Crystal & Symmetry & Functional & HSE06 lattice thermal conductivity along the most conductive direction at 300 K [W m-1 K-1] \\
\hline
K2NiF4-type Ca2SiO4 & I4/mmm & HSE06 & 16.85 \\